Simulation summary

Pt3P3S3Cl (Cc) was studied in r²SCAN, where its V/N equals 20.9 A^3/atom.